DFT-HSE06 run on TiTa2Mo5 (space group I4/mmm), neutral Ti-on-Ta antisite, 32-atom cell, from the pure elements (remark: doubtful: it includes the strain energy of another functional's geometry) finished: ΔEf = 0.51 eV
DFT-HSE06 run on V3Ir (space group Fm-3m), neutral missing vanadium atom (next to 8 V), 32-atom cell, V-rich (remark: doubtful: it includes the strain energy of another functional's geometry) finished: ΔEf = 2.29 eV
DFT-HSE06 run on Ca2Ni4ZnP3 (space group P-4m2), neutral Ni vacancy (site 2 of 3), 30-atom cell, from the pure elements (remark: doubtful: it includes the strain energy of another functional's geometry) finished: ΔEf = 1.18 eV
PET-OMat-S (machine-learned potential) run on NiHfP2 (space group P4/nmm), neutral interstitial carbon atom, 32-atom cell, from the pure elements finished: ΔEf = 3.50 eV
PET-OMat-S (machine-learned potential) run on Fe2Co5Si (space group Pbam), neutral cobalt antisite on the silicon site, 32-atom cell, from the pure elements finished: ΔEf = 1.72 eV
PET-MAD-S 1.6 (machine-learned potential) run on TaNbMoRh (space group F-43m), neutral missing rhodium atom, 32-atom cell, from the pure elements finished: ΔEf = 2.77 eV
DFT-HSE06 run on HgIn2S4 (space group Fd-3m), neutral S-on-Hg antisite, 28-atom cell, from the pure elements finished: ΔEf = 2.15 eV
optB86b-vdW run on MgHg2Zn3Te6 (space group P3m1), neutral Te vacancy (site 5 of 6), 48-atom cell, from the pure elements (remark: doubtful: it includes the strain energy of another functional's geometry) finished: ΔEf = 1.46 eV